compound & space group & case & method & remark & result \\
\hline
monoclinic CoPd$_2$NiGe$_4$ & Pm & Ga$_{Ge}$ center (site 1 of 4), 25% Ga & LDA (VWN) & - & D(E) averaged from about 0.4 eV below to about 0.4 eV above E$_F$ 0.373 states/eV per atom \\
trigonal Nb$_2$ZrC$_3$ & P-3m1 & - & PBEsol & - & D(E) averaged from about 0.4 eV below to about 0.4 eV above E$_F$ 0.310 states/eV per atom \\
alpha-WC & - & under -3% of biaxial strain in the (0001) plane & LAK & - & D(E) averaged from about 0.4 eV below to about 0.4 eV above E$_F$ 0.109 states/eV per atom \\
orthorhombic NbW$_3$Se$_8$ & Pmm2 & Mo$_{W}$ center (site 3 of 3), 1 in 6 & r²SCAN+rVV10 & doubtful & D(E) averaged from about 0.4 eV below to about 0.4 eV above E$_F$ 0.238 states/eV per atom \\
orthorhombic YHf$_2$Zr & Pmm2 & - & PBEsol & - & D(E) averaged from about 0.4 eV below to about 0.4 eV above E$_F$ 0.966 states/eV per atom \\
Mo3 Re1 S4 Te4 & No. 6 & neutral S$_\text{i}$, simulation box of 24 atoms & LDA & - & D(E) averaged from about 0.4 eV below to about 0.4 eV above E$_F$ 0.227 states/eV per atom \\
hexagonal TaTiN$_2$ & P-6 & Bi$_{Ta}$ center (3-fold site), 11.1% Bi & PBE & - & D(E) averaged from about 0.4 eV below to about 0.4 eV above E$_F$ 0.346 states/eV per atom \\
trigonal NbSi$_2$ & P3$_1$12 & vanadium atom occupying a niobium lattice site, 1 in 9 & r²SCAN & - & D(E) averaged from about 0.4 eV below to about 0.4 eV above E$_F$ 0.323 states/eV per atom \\
tetragonal rutile VO$_2$ & - & Vac$_{O}^{0}$ center, 24-atom cell & r²SCAN & - & D(E) averaged from about 0.4 eV below to about 0.4 eV above E$_F$ 0.396 states/eV per atom; spin polarisation near the Fermi level 77.36 %; net μ$_{spin}$ per cell 9.833 Bohr magnetons; maximum local spin moment 1.400 Bohr magnetons \\
tetragonal Hf$_2$CuZnSi$_4$ & P-4m2 & Cd$_{Zn}$ center, 1 in 4 & PBEsol & - & D(E) averaged from about 0.4 eV below to about 0.4 eV above E$_F$ 0.175 states/eV per atom \\
cubic NbGe$_3$ & Pm-3n & V$_{Nb}^{0}$ center, 32-atom cell & PBE & - & D(E) averaged from about 0.4 eV below to about 0.4 eV above E$_F$ 0.852 states/eV per atom \\
trigonal TaMoS$_3$Se & P3m1 & - & PBE+D3(BJ) & - & D(E) averaged from about 0.4 eV below to about 0.4 eV above E$_F$ 0.355 states/eV per atom \\